crystal	space group	case	theory	remark	harmonic wavenumber [cm-1]
c-indium sesquioxide	-	nitrogen–silicon complex (N_{O}–Si_{In}), charge +3, C1 symmetry, local vibrational mode: the 2nd highest of 6, shared by the defect's N and Si	HSE06 at r²SCAN's lattice	its lab check passed, but had no case like this	791
monoclinic hafnium dioxide	-	niobium–hydrogen complex (Nb_{Hf}–H_{i}), charge 0, C1 symmetry, local vibrational mode: the highest of 3, mainly a stretch of Nb-H	RPBE at r²SCAN's lattice	-	1859
(0001) surface of β-Si3N4 bearing 6.0 NH2 and 6.0 NH per square nanometer	-	gain peak (mostly the twist of NH2 bonded to two Si; the higher in wavenumber of 2 such) in the infrared difference spectrum (after less before, reacting groups only, field normal to the surface, 20 cm-1 line width) of the step N-MoF5* + N2H4 → N-MoF4(NHNH2)* + HF (earlier: MoF6 binds at N-H and loses F as HF; one surface proton had also moved), A_cell = 1.5 nm²	r²SCAN+rVV10	such values missed their lab check in r2SCAN+rVV10; the product may have lower forms	1128
IGZO	#10	silicon–vacancy complex (Si_{Ga}–V_{In}), Ga and Zn ordered in rows, charge -2, C1 symmetry, local vibrational mode: the 3rd highest of 4	RPBE at r²SCAN's lattice	its lab check passed, but had no case like this	817